First-principles data

orthorhombic AuSn2 in Pnnm, (010) in-plane biaxial strain of +1.5% / PET-OMat-S (machine-learned potential) (remark: doubtful: it relaxed to a cell whose proportions differ from the given one's by over 8%) / lowest zone-center optical phonon frequency (negative if imaginary): 31.58 1/cm
monoclinic InCuSnS3 in P2_1/m / HSE06 / calculated direct gap Eg,dir: 1.622 eV / hole effective mass (harmonic mean over directions): 0.566 m0
trigonal CdTiTeO6 in P312 / B3LYP / K0: 118 GPa
Mo6GaGe in Pm-3 / r²SCAN / K0: 249 GPa
orthorhombic FeMn3B2 in Fmm2 / optB88-vdW / density of electronic states g(E) within roughly 0.2 eV on either side of the Fermi level: 0.998 states/eV per atom
monoclinic Pb4SSe2Te in C2/m / HISS / calculated E_gap: 1.00 eV
cubic CsRb2P in Fm-3m, at the lattice parameters of CsRb2As / HSE12s (remark: without LO-TO splitting) / highest-frequency Γ mode without LO–TO splitting: 92 1/cm
15R-ZnS in R3m, +3.6% uniaxial strain along [11-20] / r2SCAN+D3(BJ) / mean clamped-ion dielectric constant: 5.402 / polarization-averaged long-wavelength refractive index: 2.324 [experiment: unstrained ZnS (phase not stated): electronic permittivity 5.2 (optical dielectric constant), refractive index 2.356 (Ag-activated)]
NiSnO3 in R-3, -0.75% uniaxial strain along [11-20] / r2SCAN+rVV10 / magnetization M: 0.40 μ_B/atom
trigonal Pd3AuSn2 in P-3m1 / LDA / V/N: 16.7 A^3/atom
orthorhombic Ti2AgAl3 in Cmmm, +1.5% equibiaxial strain in (010), other strain components zero / TPSS / density of electronic states g(E) within roughly 0.2 eV on either side of the Fermi level: 0.514 states/eV per atom
ScBiSb2Se2Te4 in Pm, +1.5% biaxial strain in the (010) plane, other dimensions held / HSE06+D3(BJ) / calculated E_gap: 1.03 eV